Calculated properties

## AlInGa₆P₂As₆ (Cm), strained +1.5% in shear between [100] and [010]
SevenNet-l3i5+D3(BJ) (machine-learned potential) results
E_strained − E_unstrained: 0.521 meV/atom
shear stress: 0.492 GPa